DFT results

Task: estimate the r²SCAN+rVV10 result for the reaction H* + H* → H2(g) (recombinative desorption) at neighbouring atoms of two dimers in one row (Ge-H and Ge-H) on otherwise clean Ge(001)-2×1 at ε∥ = −3.0% (slab model with a 2.41 nm² lateral cell).
Answer: E_ZPE(TS) − E_ZPE(initial state) -0.08 eV

Task: estimate the r²SCAN+rVV10 result for the etch step (*O)2SiF2 + Cl2(g) → (*O)SiClF2 + *OCl (Cl2 breaking the Si-O back bond; once the site has reacted with 1 HF) on amorphous SiO2 with a surface OH concentration of 4.1 × 10¹⁴ cm⁻² (Si site, starting coordination 2 F (1.57, 1.58 Å) + 2 O (1.61, 1.61 Å), rupture of the 1.61 Å bond, lateral cell area 1.45 nm²) (remark: one patch of a glass that a learned potential made; one site of one small amorphous model; the surface is metastable, as it has a lower form).
Answer: ZPE correction to the activation energy from the adsorbed state -0.01 eV, ΔZPE (separated reactants → TS) 0.00 eV, zero-point vibrational energy (ZPVE) correction to the pre-reaction adsorption energy 0.01 eV and zero-point vibrational energy (ZPVE) contribution to the reaction energy from isolated reactants to product 0.00 eV

Q: What does r²SCAN+rVV10 give for the reaction Si-H* + Si(nPr)(OMe)3 → Si-Si(nPr)(OMe)2* + MeOH (ligand exchange on a hydrogen-ended surface) on Si(100) (2×1) surface with two H per dimer, one on each dimer atom (slab model with a 1.18 nm² lateral cell)?
A: The zero-point energy correction to the activation energy from the adsorbed state is 0.06 eV, the ZPE(TS) − ZPE(separated reactants) is 0.07 eV, the zero-point vibrational energy (ZPVE) correction to the adsorption energy of the reactant before it reacts is 0.01 eV and the zero-point vibrational contribution to the energy of reaction, from isolated reactants to isolated products is 0.03 eV.

Task: estimate the r²SCAN+rVV10 result for the etch step (*Ge)(*GeH)(*Si)SiH + H2O(g) + H2O(g) → (*Ge)(*GeH)(*Si)Si(OH) + H2(g) + H2O(g) (H2O replacing H, with a second H2O as the proton's relay) on Si0.5Ge0.5(100)(2×1) with one H per dimer atom (initial bond lengths at one Si site: Si–H 1.49 Å, Si–Si 2.36 Å, Si–Ge 2.40 and 2.45 Å, cell area 1.22 nm²) (remark: one random arrangement of the alloy).
Answer: zero-point correction to the activation barrier from the adsorbed state -0.06 eV, ΔZPE of the transition state relative to the separated reactants 0.08 eV, ZPVE correction to the pre-reaction co-adsorption energy of both molecules 0.14 eV and difference in zero-point vibrational energy between the separated products and the separated reactants -0.14 eV

Task: estimate the r²SCAN+rVV10 result for the reaction N-H* + SiMe3Cl → N-SiMe2Cl* + CH4 (first ligand exchange) on β-Si3N4(0001) with mixed NH2 (6.0 per nm²) and NH (6.0 per nm²) termination (slab model with a 1.50 nm² lateral cell).
Answer: zero-point energy correction to the activation energy from the adsorbed state -0.08 eV, ZPE(TS) − ZPE(separated reactants) -0.05 eV, zero-point vibrational energy (ZPVE) correction to the adsorption energy of the reactant before it reacts 0.03 eV and zero-point vibrational contribution to the energy of reaction, from isolated reactants to isolated products -0.03 eV